Calculated properties

Task: estimate the r²SCAN result for ZrO2:Sm (Pca2₁, 6.25% cation-site substitution, 1.56% of O sites vacant for charge balance) (stress-free, one quasi-random Zr30Sm2O63 cell, single domain, axis 1 the long one and 3 along the polarization as counted from fluorite) (remark: not checked against measurements).
Answer: piezoelectric constant d33 -2.1 pm/V, piezoelectric constant d31 -3.2 pm/V, piezoelectric constant d32 -3.3 pm/V, piezoelectric constant d15 -3.9 pm/V, piezoelectric constant d24 8.8 pm/V and piezoelectric constant d33,f of a clamped film (along c) -4.09 pm/V

Q: What does r²SCAN give for an In atom (neighbours O at 2.13, 2.14 and 2.15 Å; nearest metal Zn at 2.84 Å; 4.09 Å from the defect) with the most spin in its sphere at an O vacancy holding one H (charge 0; as H on metal; the missing O was bonded to 4 Zn; nearest metals Zn at 1.7 Å, Zn at 1.8 Å, Zn at 2.3 Å, Zn at 3.2 Å and Zn at 3.4 Å) in amorphous In-Zn oxide (In:Zn = 1:2) (remark: not checked against measurements; a learned potential made the glass; this method's Ga and In couplings were 30 to 70% too small in two measured radicals; the isotropic part lacks core polarization; this form is never the stable one in HSE06)?
A: The isotropic ¹¹⁵In hyperfine coupling is 5342 MHz, the principal ¹¹⁵In hyperfine value (smallest in size) is 5254 MHz, the principal ¹¹⁵In hyperfine value (middle in size) is 5260 MHz and the principal ¹¹⁵In hyperfine value (largest in size) is 5512 MHz.

Task: estimate the transition-state theory on r²SCAN+rVV10 result for phenol adsorbed on clean (110) facet of Mo (1.12 nm² cell, gas at 10 Pa).
Answer: log10 of the equilibrium fractional coverage by the intact molecule, ignoring reactions (250 °C) 0.0

Task: estimate the PBEsol (partly with r²SCAN force constants) + T-matrix and Boltzmann transport result for an interstitial Si atom (Si_{i}) in wurtzite GaN (charge +4, no free-carrier scattering, averaged over directions) (remark: the same calculation in r2SCAN missed its lab check on dopants that give free carriers; the defect's scattering is probably a little low).
Answer: threshold defect concentration (lowering the lattice thermal conductivity at 300 K by 10%) 2.4e+18 cm⁻³ and threshold defect concentration (lowering the lattice thermal conductivity at 300 K by 50%) 3.7e+19 cm⁻³